DFT results

La₄Se₃S (Pm3̄m, No. 221) | PBEsol | mean atomic volume: 26.6 Å³ per atom